| Formula | Space group | Functional | Result | experimental value |
|---|---|---|---|---|
| Tl<sub>2</sub>PbOsO<sub>6</sub> | #148 | r²SCAN shifted to the HSE06 gap | n<sub>o</sub>(589 nm) 2.52; real part of the refractive index for E ∥ c at 589 nm 2.56 | - |
| ZrSe<sub>2</sub> | #166 | r²SCAN+rVV10 shifted to the HSE06 gap | n<sub>o</sub>(589 nm) 4.57; real part of the refractive index for E ∥ c at 589 nm 3.44 | - |
| Rb2Mg3PaF12 | R-3m | r²SCAN shifted to the HSE06 gap | n<sub>o</sub>(589 nm) 1.45; real part of the refractive index for E ∥ c at 589 nm 1.44 | - |
| Mn(BF<sub>4</sub>)<sub>2</sub> | #12 | r²SCAN+U+rVV10 shifted to the HSE06 gap | real part of the refractive index for E ∥ b at 589 nm 1.39; refractive index at 589 nm in a direction 46° from the a axis 1.40; principal refractive index at 589 nm (axis inclined 30° to c) 1.42 | - |
| BeP<sub>2</sub>O<sub>6</sub> | #14 | r²SCAN shifted to the HSE06 gap | principal refractive index at 589 nm (axis inclined 4° to c) 1.56; real part of the refractive index for E ∥ b at 589 nm 1.56; refractive index (589 nm, nearly ⊥ bc plane) 1.58 | - |
| Bi3InS6 | P21/m | r²SCAN shifted to the HSE06 gap + spin-orbit coupling | refractive index at 589 nm in a direction 4° from the a axis 3.86; refractive index at 589 nm nearly normal to the ab plane 3.99; real part of the refractive index for E ∥ b at 589 nm 4.43 | - |
| LiTl<sub>2</sub>MnCl<sub>5</sub> | #36 | r²SCAN+U+rVV10 shifted to the HSE06 gap | n (E ∥ a, λ = 589 nm) 2.03; real part of the refractive index for E ∥ b at 589 nm 2.01; real part of the refractive index for E ∥ c at 589 nm 1.99 | - |
| RbTaF<sub>6</sub> | #148 | r²SCAN shifted to the HSE06 gap | n<sub>o</sub>(589 nm) 1.50; real part of the refractive index for E ∥ c at 589 nm 1.51 | - |
| InGa<sub>2</sub>NpCl<sub>6</sub> | #146 | r²SCAN+rVV10 shifted to the HSE06 gap | n<sub>o</sub>(589 nm) 2.02; real part of the refractive index for E ∥ c at 589 nm 2.09 | - |
| LiVH<sub>4</sub>P<sub>4</sub>O<sub>14</sub> | #2 | r²SCAN+U+rVV10 shifted to the HSE06 gap | refractive index at 589 nm in a direction 29° from the b axis 1.58; refractive index (589 nm, nearly ⊥ bc plane) 1.64; principal refractive index at 589 nm (axis inclined 31° to c) 1.65 | - |
| LaYSb2O8 | I-4 | r²SCAN shifted to the HSE06 gap | n<sub>o</sub>(589 nm) 2.00; real part of the refractive index for E ∥ c at 589 nm 1.97 | - |
| LiCa<sub>2</sub>BiSe<sub>4</sub> | #10 | r²SCAN shifted to the HSE06 gap + spin-orbit coupling | principal refractive index at 589 nm (axis inclined 49° to c) 3.34; real part of the refractive index for E ∥ b at 589 nm 3.46; refractive index at 589 nm in a direction 30° from the a axis 3.68 | - |
| FePa<sub>2</sub>GeO<sub>8</sub> | #65 | r²SCAN+U shifted to the HSE06 gap | n (E ∥ a, λ = 589 nm) 2.09; real part of the refractive index for E ∥ b at 589 nm 2.24; real part of the refractive index for E ∥ c at 589 nm 2.23 | - |
| BaBiSe<sub>3</sub> | #19 | r²SCAN+rVV10 shifted to the HSE06 gap | n (E ∥ a, λ = 589 nm) 3.78; real part of the refractive index for E ∥ b at 589 nm 3.29; real part of the refractive index for E ∥ c at 589 nm 4.26 | - |
| Cs<sub>2</sub>PbZn<sub>2</sub>Se<sub>4</sub> | #12 | r²SCAN+rVV10 shifted to the HSE06 gap | refractive index at 589 nm nearly normal to the ab plane 2.58; real part of the refractive index for E ∥ b at 589 nm 2.68; refractive index at 589 nm in a direction 5° from the a axis 2.72 | - |
| InBrF<sub>2</sub> | #12 | r²SCAN+rVV10 shifted to the HSE06 gap | refractive index at 589 nm in a direction 40° from the a axis 1.62; real part of the refractive index for E ∥ b at 589 nm 1.76; principal refractive index at 589 nm (axis inclined 48° to c) 1.83 | - |
| Li<sub>4</sub>GeV<sub>2</sub>SiO<sub>10</sub> | #115 | r²SCAN+U shifted to the HSE06 gap | n<sub>o</sub>(589 nm) 1.79; real part of the refractive index for E ∥ c at 589 nm 1.91 | - |
| CsTl<sub>2</sub>Bi<sub>2</sub>Cl<sub>9</sub> | #164 | r²SCAN+rVV10 shifted to the HSE06 gap | n<sub>o</sub>(589 nm) 2.10; real part of the refractive index for E ∥ c at 589 nm 2.14 | - |
| Sr<sub>11</sub>Ru<sub>4</sub>O<sub>24</sub> | #88 | r²SCAN shifted to the HSE06 gap | n<sub>o</sub>(589 nm) 3.03; real part of the refractive index for E ∥ c at 589 nm 3.22 | - |
| Ba<sub>3</sub>In<sub>2</sub>WO<sub>9</sub> | #71 | r²SCAN shifted to the HSE06 gap | n (E ∥ a, λ = 589 nm) 2.12; real part of the refractive index for E ∥ b at 589 nm 2.13; real part of the refractive index for E ∥ c at 589 nm 2.12 | - |
| ZnTeO<sub>3</sub> | #62 | r²SCAN shifted to the HSE06 gap | n (E ∥ a, λ = 589 nm) 2.02; real part of the refractive index for E ∥ b at 589 nm 2.11; real part of the refractive index for E ∥ c at 589 nm 2.03 | - |
| Li3BiS3 | R-3 | r²SCAN shifted to the HSE06 gap | n<sub>o</sub>(589 nm) 2.74; real part of the refractive index for E ∥ c at 589 nm 2.79 | - |
| RbBrF<sub>2</sub> | #166 | r²SCAN shifted to the HSE06 gap | n<sub>o</sub>(589 nm) 1.41; real part of the refractive index for E ∥ c at 589 nm 1.74 | - |
| C<sub>10</sub>H<sub>8</sub>CdN<sub>2</sub>O<sub>2</sub>S<sub>2</sub> | #14 | r²SCAN+rVV10 shifted to the HSE06 gap | refractive index at 589 nm in a direction 11° from the a axis 1.80; real part of the refractive index for E ∥ b at 589 nm 2.12; principal refractive index at 589 nm (axis inclined 33° to c) 2.24 | - |
| TlCdMoF<sub>6</sub> | #163 | r²SCAN+U shifted to the HSE06 gap | n<sub>o</sub>(589 nm) 1.66; real part of the refractive index for E ∥ c at 589 nm 1.63 | - |
| BN | #42 | r²SCAN+rVV10 shifted to the HSE06 gap | n (E ∥ a, λ = 589 nm) 2.09; real part of the refractive index for E ∥ b at 589 nm 1.69; real part of the refractive index for E ∥ c at 589 nm 2.10 | BN (hexagonal (h-BN), P63/mmc): refractive index = 2.1 (in the basal plane); BN (phase not stated): refractive index = 2.05 (along c, at 540-3540 GHz) |
| CaZn2(AsO4)2 | P-1 | r²SCAN shifted to the HSE06 gap | refractive index at 589 nm in a direction 47° from the b axis 1.71; principal refractive index at 589 nm (axis inclined 22° to c) 1.75; refractive index at 589 nm in a direction 35° from the a axis 1.76 | - |
| RbKSb2S4 | C2 | r²SCAN+rVV10 shifted to the HSE06 gap | real part of the refractive index for E ∥ b at 589 nm 2.22; refractive index at 589 nm in a direction 17° from the a axis 2.46; principal refractive index at 589 nm (axis inclined 14° to c) 2.97 | - |
| K3Nd2SmSe6 | C2/m | r²SCAN+rVV10 shifted to the HSE06 gap | index of refraction at 589 nm for light polarized perpendicular to the ab-plane 2.32; real part of the refractive index for E ∥ b at 589 nm 2.52; n (E ∥ a, λ = 589 nm) 2.52 | - |
| CsRb<sub>2</sub>Ga<sub>9</sub> | #119 | r²SCAN shifted to the HSE06 gap | n<sub>o</sub>(589 nm) 4.23; real part of the refractive index for E ∥ c at 589 nm 5.69 | - |
| CdSnSBr<sub>2</sub> | #63 | r²SCAN+rVV10 shifted to the HSE06 gap | n (E ∥ a, λ = 589 nm) 2.55; real part of the refractive index for E ∥ b at 589 nm 2.49; real part of the refractive index for E ∥ c at 589 nm 2.57 | - |
| Y<sub>5</sub>O<sub>4</sub>F<sub>7</sub> | #41 | r²SCAN shifted to the HSE06 gap | n (E ∥ a, λ = 589 nm) 1.72; real part of the refractive index for E ∥ b at 589 nm 1.75; real part of the refractive index for E ∥ c at 589 nm 1.75 | - |